{"compound": "SrCaGa2", "space_group": "Amm2", "system": "(110) surface, 9.1 Å film", "method": "MS-PBEl", "remark": "doubtful: it includes the strain energy of another functional's geometry", "surface energy [J/m²]": 0.63}
{"compound": "VMn₂Se₃", "space_group": "Pm, #6", "method": "rVV10", "largest spin moment on one atom [μB]": 3.255}
{"compound": "MgPtZn", "space_group": "F4̄3m, #216", "method": "r2SCAN meta-GGA", "bulk modulus [GPa]": 94}
{"compound": "Pd20Zn3Cd", "space_group": "I4/mmm", "method": "r2SCAN meta-GGA", "density of states within about 0.4 eV of the Fermi level [states/eV per atom]": 1.158, "energy of mixing from Pd5Zn and Pd5Cd in the P4/mmm structure [meV/atom]": 12.95}
{"compound": "GeSi2", "space_group": "I41/amd", "method": "HISS", "calculated smallest direct gap [eV]": 1.333}
{"compound": "AuCu I", "system": "Ag_Au center, Ag doping level: 6.25%", "method": "HSE06 hybrid DFT", "density of states within about 0.4 eV of the Fermi level [states/eV per atom]": 0.218}
{"compound": "Hf₂TiSe₆", "space_group": "P3̄1m, #162", "system": "sheet, thickness of 4 layers", "method": "HSE06+D3", "mean distance to the nearest neighbour [Å]": 2.586, "height between the outermost atoms [Å]": 22.03, "mean spacing of the layers [Å]": 6.314}
{"compound": "In₃Al₂P₄Sb", "space_group": "R3m, #160", "method": "PET-OMAD-S (machine-learned potential)", "bulk modulus [GPa]": 63}